DFT results

formula  space group  system  functional  remark  result
Zn2CaSb2  P-3m1, #164  (11-20) slab, 6.6 Å thick  PBE  doubtful: it includes the strain energy of another functional's geometry  surface energy 0.44 J/m2
AuPt  P-6m2, #187  (11-20) slab, 4.2 Å thick  PBE  -  density of states within about 0.2 eV of the Fermi level 1.206 states/eV per atom
β-Ge3N4  P63/m  (0001) surface, 7.7 Å film  PBE0@PBE  -  ionization energy 7.16 eV
CuAuZr2Hf2  C2/m, #12  (100) slab, 22.5 Å thick  PBEsol  -  density of states within about 0.2 eV of the Fermi level 0.957 states/eV per atom